DFT results

[PBEsol] Nb at Hf's lattice site in an m-HfO2(001) stack between Ti3AlC(001) electrodes, distance 2.2 Å to the electrode's outermost atomic plane, interface 1, bonds to 6 O, 7.5×10¹³ cm⁻² (remark: one site in one model; the oxide holds a little charge at the Fermi level; only its sign was checked against measurements): shift of the electron barrier (positive if the effective work function rises) = 0.28 eV
[ωB97X-D3(BJ)] the reactant complex of the gas-phase silylation CuCl + SiH4 → Cu(SiH3) + HCl, singlet: H-Cl distance (bond that the reaction forms) = 3.67 Å, H-Cl Mayer bond order (bond that the reaction forms) = 0.00
[r2SCAN-D4//PBE0-D3(BJ)] gas-phase reaction BH2N(C(CH3)(NCH(CH3)2))(CH(CH3)2) → CH3CH(CH3)NC(CH3)NC(CH3)CH3 + BH3 (remark: the same calculation in ωB97M-V missed its lab check on main-group barriers; the saddle lies below the separated products): activation enthalpy at 298 K (one step) = 103.1 kJ/mol
[HISS] zinc-blende indium phosphide, P-site vacancy (V_P), total magnetic moment 0 μB for q = +3 and 1 μB for q = +2 (remark: one charge is never the lowest (negative U)): mass-weighted displacement ΔQ between the charge states (+3/+2) = 6.45 amu^½ Å, largest displacement of an atom between the charge states (+3/+2) = 0.30 Å
[transition-state theory with Eckart tunneling on PW6B95-D3(BJ)//ωB97X-D3(BJ)] gas-phase reaction Al(CH3)3 + cyclo[OSiH2OSiH2OSiH2] → Al(OSiH2OSiH2OSiH2CH3)(CH3)2, second reactant: a molecular model of a siloxane ring of three Si; surface modeled: silica (remark: not checked against measurements): log10 of the rate constant in cm³ molecule⁻¹ s⁻¹ (100 °C, high-pressure limit) = -18.2, log10 of the rate constant in cm³ molecule⁻¹ s⁻¹ (200 °C, high-pressure limit) = -17.5, log10 of the rate constant in cm³ molecule⁻¹ s⁻¹ (300 °C, high-pressure limit) = -17.0, log10 of the rate constant in cm³ molecule⁻¹ s⁻¹ (400 °C, high-pressure limit) = -16.5
[rev-vdW-DF2] pristine (001) facet of monoclinic-phase HfO2, ordered monolayer of the thiol C18H38S (R-SH → RS* + H*, R = octadecyl, H* on a surface anion), Γ = 2.53 molecules nm⁻², 2/cell (remark: this kind of calculation missed its lab check; includes a rearrangement of the surface): monolayer thickness (from the uncoated surface's top atom to the molecules', not counting H) = 11.4 Å
[scalar-relativistic Hartree-Fock] pair of neutral H and Sr atoms in vacuum, lowest-energy state found, with respect to the isolated atoms (remark: not checked against measurements): interaction energy (1.2 Å apart) = 6.163 eV, interaction energy (1.3 Å apart) = 4.003 eV, interaction energy (1.4 Å apart) = 2.379 eV, interaction energy (1.5 Å apart) = 1.161 eV, interaction energy (1.6 Å apart) = 0.258 eV
[scalar-relativistic Hartree-Fock] an isolated pair of neutral Ag and Pb atoms, lowest electronic state found, relative to the separate atoms (remark: not checked against measurements; lacks spin-orbit coupling, which matters here): interaction energy (2 Å apart) = 4.394 eV, interaction energy (2.2 Å apart) = 1.537 eV, interaction energy (2.4 Å apart) = 0.301 eV
[optB88-vdW//rev-vdW-DF2] cyclo[C(CHCH)CH(O)CHCHCHCH]* + O* → cyclo[C(CHC)CH(O)CHCHCHCH]* + OH* on Ru(10-15) (remark: not checked against measurements): reaction energy (each species adsorbed separately) = -0.44 eV
[r²SCAN] amorphous phase of InGaZnO4 (270 K/ps quench), O atom (bonded to 1 In and 2 Ga; 3.28 Å from the defect) at interstitial H (charge +1; as a hydroxyl; nearest metals Ga at 2.3 Å, Zn at 2.5 Å, Zn at 2.7 Å, In at 2.8 Å and In at 3.5 Å) (remark: not checked against measurements; a learned potential made the glass; includes a lasting rearrangement of the glass; without the cell's charged background, about 0.2 eV higher per unit of positive charge; with the core hole its sign may differ): initial-state O 1s binding-energy shift (relative to its element's mean in the defect-free film) = -0.19 eV, initial-state O 1s binding-energy shift (relative to the same atom without the defect) = 0.04 eV
[rev-vdW-DF2] sublimation Al2(C12H26N2O2)2(Me)2(s) → Al2(C12H26N2O2)2(Me)2(g) (C12H26N2O2 has SMILES CN(C)CCN(CC(C)(C)[O-])CC(C)(C)[O-]), crystal of discrete molecules packed in P21/c, 2 f.u. in the primitive cell (remark: this method missed its lab check on differences between like compounds; this functional's sublimation energies depend on the pseudopotentials): static sublimation energy (no vibrations) = 177.6 kJ/mol, sublimation enthalpy at 298 K (estimated as the static energy minus 2RT) = 172.6 kJ/mol, energy to separate the crystal into unrelaxed molecules = 190.9 kJ/mol, energy change of a free molecule on relaxing from its shape in the crystal = -13.3 kJ/mol
[PBEsol ΔSCF on r2SCAN+rVV10 geometries] (0001)-oriented β-Si3N4 with surface concentrations of 6.0 × 10¹⁴ NH2/cm² and 6.0 × 10¹⁴ NH/cm², Cl atom (in C2H6ClSi; bonded to Si; accepting an H bond from N) of the adsorbed product of the step N-H* + SiMe3Cl → N-SiMe2Cl* + CH4, surface concentration Γ = 0.67 nm⁻² (remark: its lab check passed, but had no case like this; the product may have lower forms): core-level Cl 2p3/2 binding energy (from the vacuum level of the adsorbate-free surface, calibrated to one measured line) = 203.72 eV
[CCSD(T)//ωB97X-D3(BJ)] electron-impact cracking of BH2(OH2) gas to BH2⁺ + H2O + 2e⁻ (remark: not checked against measurements; the neutral has a lower form): thermochemical threshold energy at 0 K = 8.75 eV
[r²SCAN] 3C-silicon carbide, Nb dopant on a C site (Nb_C), relaxed off-site Nb, interstitial–vacancy-like configuration, defect charge +3: distance from Nb to C (the 3 nearest C among the neighbors of Nb and of its starting site) = 2.13 Å, stretching force constant between Nb and C (the 3 nearest C among the neighbors of Nb and of its starting site) = 10.8 eV/Å², distance from Nb to Si (the 3 nearest Si among the neighbors of Nb and of its starting site) = 2.34 Å, stretching force constant between Nb and Si (the 3 nearest Si among the neighbors of Nb and of its starting site) = 17.2 eV/Å², distance from Nb to Si (the 4th nearest Si among the neighbors of Nb and of its starting site) = 3.13 Å, stretching force constant between Nb and Si (the 4th nearest Si among the neighbors of Nb and of its starting site) = -0.3 eV/Å²
[PBE0-D3(BJ)/SMD//B3LYP-D4] splitting of AlF2(H2O)-OAl(OH)2(H2O) (Al2O3 model cluster) at the Al–O bond by H2O2 (its O–O bond remaining unbroken) under aqueous conditions, 3 additional explicit water molecules, 1 M etchant, pathway in which the metal first binds the incoming group (remark: this method missed its lab check; the metal has fewer neighbors than in many solids, so may react far more easily than its film; the metal may hold too few waters; ωB97M-V's barriers on metals are below measured ones; forms with a further bridge, which can be much lower, were left out): Gibbs energy barrier at 25 °C (largest rise from the reactants or any minimum reached first) = 48.5 kJ/mol, log10 of the Eyring rate per bond in s⁻¹ (25 °C, 1 mol/L of etchant) = 4.3
[HSE06-D3(BJ)//r2SCAN+rVV10 with a ωB97M-V cluster correction] hydroxylated α-quartz SiO2(0001) (9.7 geminal silanols/nm²), etch step (*O)2SiF2 + FNO(g) → (*O)SiF3 + *ONO (FNO breaking the Si-O back bond), 1.44 nm² supercell (remark: not checked against measurements): adsorption energy before reaction (negative if bound) = -0.32 eV, reaction energy (from the separated reactants to the product) = 0.56 eV